Sb3AsSe6 in P21/m, sheet, 2 layers
functional: vdW-DF2
effective mass of electrons: 0.22 mₑ

Pd3AuTe8 in C2/m, Cu substituting for Au, 1 in 4
functional: DFT (PBEsol)
substitutional energy: 0.17 eV

Te$_2$Se in P6$_3$mc, hexagonal
functional: HSE06+D3(BJ)
effective mass of electrons: 0.12 mₑ

Mg$_2$Zn$_4$S$_5$Se in Cm, monoclinic, V$_\text{Mg}^{0}$ (site 1 of 2), supercell size: 36 atoms, reference: pure elements
functional: SevenNet-0 (machine-learned potential)
formation energy: 4.31 eV

Ca$_2$MgPd$_4$Sb$_3$ in P$\bar{4}$m2, tetragonal
functional: r2SCAN meta-GGA
N(E) within ~0.4 eV of E$_F$: 0.444 states/eV per atom

Cd$_3$ZnS$_3$Se in Amm2, orthorhombic, V$_\text{S}^{0}$ (next to 3 Cd and 1 Zn), supercell size: 32 atoms, reference: pure elements
functional: TM
remark: doubtful: it includes the strain energy of another functional's geometry
formation energy: 2.22 eV

CaNbPd$_6$ in P4/mmm, tetragonal, V$_\text{Ca}^{0}$, 32-atom simulation cell
functional: OFR2
remark: doubtful
N(E) within ~0.4 eV of E$_F$: 0.620 states/eV per atom

Pt$_5$Ag in P4/mmm, tetragonal, V$_\text{Ag}^{0}$, 24-atom simulation cell
functional: r2SCAN meta-GGA
N(E) within ~0.4 eV of E$_F$: 1.240 states/eV per atom

V2Ni13 in P-1
functional: DFT (PBEsol)
a-axis length: 4.270 Å
lattice parameter b: 6.014 Å
c lattice constant: 6.520 Å

HfZrSnN in P-6m2, neutral Zr-on-Hf antisite, 32-atom cell
functional: HSE06 hybrid DFT
N(E) within ~0.4 eV of E$_F$: 0.371 states/eV per atom

(100) BaSrCdAs$_2$ surface in Cmc2$_1$, orthorhombic, film 6.7 angstroms in thickness
functional: HSE06 hybrid DFT
ionization potential (IP): 3.97 eV

A15 Ta$_3$Sn, Mg$_\text{Ta}$, 1 out of 24
functional: r2SCAN meta-GGA
N(E) within ~0.4 eV of E$_F$: 0.788 states/eV per atom